Calculated properties

Formula	Symmetry	Functional	Result
Ti8CN3	C2/m	r²SCAN	mean atoms-in-molecules (AIM) charge on Ti 0.98 e; mean atoms-in-molecules (AIM) charge on C -2.10 e; mean atoms-in-molecules (AIM) charge on N -1.88 e
Ba2NpSnS6	P21/c	r²SCAN+rVV10	mean atoms-in-molecules (AIM) charge on Ba 1.52 e; mean atoms-in-molecules (AIM) charge on Np 1.99 e; mean atoms-in-molecules (AIM) charge on Sn 1.74 e; mean atoms-in-molecules (AIM) charge on S -1.13 e
V7Ga3H2	Cmmm	r²SCAN	mean atoms-in-molecules (AIM) charge on V 0.58 e; mean atoms-in-molecules (AIM) charge on Ga -0.89 e; mean atoms-in-molecules (AIM) charge on H -0.70 e
Ba3ZnSi2	P21/c	r²SCAN	mean atoms-in-molecules (AIM) charge on Ba 1.23 e; mean atoms-in-molecules (AIM) charge on Zn -0.52 e; mean atoms-in-molecules (AIM) charge on Si -1.59 e
PbLiKCl6	P312	r²SCAN+rVV10	mean atoms-in-molecules (AIM) charge on K 0.88 e; mean atoms-in-molecules (AIM) charge on Li 0.91 e; mean atoms-in-molecules (AIM) charge on Pb 1.78 e; mean atoms-in-molecules (AIM) charge on Cl -0.59 e
Pt6Ca2BP	Pmmn	r²SCAN	mean atoms-in-molecules (AIM) charge on Ca 1.45 e; mean atoms-in-molecules (AIM) charge on Pt -0.55 e; mean atoms-in-molecules (AIM) charge on B 0.28 e; mean atoms-in-molecules (AIM) charge on P 0.10 e
IrAc2Te	R-3m	r²SCAN+rVV10	mean atoms-in-molecules (AIM) charge on Ac 1.67 e; mean atoms-in-molecules (AIM) charge on Ir -2.00 e; mean atoms-in-molecules (AIM) charge on Te -1.33 e
Ni2Pt3	R-3m	r²SCAN	mean atoms-in-molecules (AIM) charge on Ni 0.44 e; mean atoms-in-molecules (AIM) charge on Pt -0.30 e
AlZn2SrGe	I4mm	r²SCAN	mean atoms-in-molecules (AIM) charge on Sr 1.35 e; mean atoms-in-molecules (AIM) charge on Zn -0.39 e; mean atoms-in-molecules (AIM) charge on Al 0.75 e; mean atoms-in-molecules (AIM) charge on Ge -1.33 e
LiLa2Al3	R-3m	r²SCAN	mean atoms-in-molecules (AIM) charge on Li 0.83 e; mean atoms-in-molecules (AIM) charge on La 0.99 e; mean atoms-in-molecules (AIM) charge on Al -0.93 e
NiUB4	I4/mmm	r²SCAN	mean atoms-in-molecules (AIM) charge on U 1.79 e; mean atoms-in-molecules (AIM) charge on Ni -0.08 e; mean atoms-in-molecules (AIM) charge on B -0.43 e
MgNiCm2O6	R-3	r²SCAN+U	mean atoms-in-molecules (AIM) charge on Mg 1.75 e; mean atoms-in-molecules (AIM) charge on Ni 1.56 e; average QTAIM charge on Cm 2.12 e; mean atoms-in-molecules (AIM) charge on O -1.26 e